Simulation summary

We ran r2SCAN on a Zn atom (with a share of the trapped electrons; neighbours O at 1.97, 2.04 and 2.36 Å; nearest metal Zn at 2.51 Å; 1.59 Å from the defect) at an O vacancy with one H 2.2 Å away (charge -1; as H on metal; the missing O was bonded to 1 In and 3 Zn; the metals nearest to the vacant site are Zn at 1.6 Å, In at 1.9 Å, Zn at 2.1 Å, Zn at 2.2 Å and Zn at 3.2 Å) in amorphous In-Zn oxide (In:Zn = 1:3) (remark: a learned potential made the glass; the structure isn't a minimum in HSE06; it may ionize in a larger cell; metals trap two of the electrons, and in HSE06 such forms are almost never as stable as charge +1) and found that its s-electron gain inside the atomic sphere vs. the same atom with no defect is 0.05.

We ran r2SCAN on polar orthorhombic (Pca21) ZrO2 with Ca on 3.12% of the cation sites and W on 3.12% of the cation sites (at zero stress, one Zr30CaWO64 SQS realization, spatially uniform switching, roles of polar and spacer layers exchanged) (remark: the same calculation in r2SCAN+rVV10 missed its lab check; real films switch at far lower fields) and found that its intrinsic coercive field for forward switching, from the steepest slope of the energy path is 7.7 MV/cm and its intrinsic coercive field from the maximum slope of the switching path, backward is 7.0 MV/cm.

When O on N's site next to Sc on Al's site in wurtzite AlN (P63mc) (charge 0, spin 1/2, about C1 symmetry, nucleus: O with 3 Al at 1.84 to 1.96 Å and 1 Sc at 2.14 Å, part of the defect, 2.14 Å from the atom with the most spin) is calculated with PBEsol on HSE06 geometries, the ¹⁷O hyperfine coupling (A_xx + A_yy + A_zz)/3 is -70.0 MHz, the ¹⁷O anisotropic hfi parameter (A∥ − a)/2 is -6.43 MHz, the ¹⁷O quadrupolar coupling constant C_Q is 1.97 MHz and the atomic spin population (Voronoi partitioning) is 0.067 electrons.

When Te-site O (OTe) in ordered Mg0.75Cd0.25Te (P-43m, no. 215) (alloy with ordered site occupancies) is calculated with DD-RSH-CAM, the r_min(O–Mg), charge state q = +1 is 1.89 Å, the O displacement from the ideal lattice site, charge state +1 is 0.65 Å, the r_min(O–Mg), charge state q = 0 is 1.94 Å, the O displacement from the ideal lattice site, charge state 0 is 0.62 Å, the r_min(O–Mg), charge state q = -1 is 1.93 Å and the O displacement from the ideal lattice site, charge state -1 is 0.68 Å.